Calculated properties

With DFT (LDA), we obtain for ordered Mg0.5Zn0.5O [Pmmn, orthorhombic] (remark: doubtful: it includes the strain energy of another functional's geometry) a ΔH_f of -2.32 eV per atom.

Calculations on Mo2RhCu5 [Amm2, orthorhombic] with DFT-PBEsol yield a mean atomic volume of 12.7 Å³ per atom.

With DFT (r2SCAN), we obtain for ZrAgZn [P-62m, hexagonal] a crystal density of 8.021 g/cc, an average nearest-neighbour interatomic distance of 2.690 angstrom, a unit-cell parameter a of 6.674 angstrom, a c lattice constant of 4.259 angstrom and a mean bond length between the Zn site and its 12 nearest neighbours of 2.934 angstrom.

Calculations on Fe2TeO6 [P42/mnm] with DFT (r2SCAN) yield a magnetic moment of 1.11 μ_B/atom.

Calculations on Mo6RhPd [Pm-3, cubic] with MACE-MPA-0 (machine-learned potential) yield a ΔH_f of 0.00 eV per atom.

Calculations on BaLuCuTe3 [Cmcm] with WC yield an electron effective mass of 0.46 m0.

Calculations on Cs6RbKHg4P4 [Cm, monoclinic] (constrained to the Cs6RbKAu4P4 lattice) with hybrid DFT (HSE06) yield a DOS within ~0.4 eV of E_F of 0.254 states/eV per atom.

With DFT (r2SCAN), we obtain for TiTaFePt [F-43m, cubic] a K_0 of 199 GPa.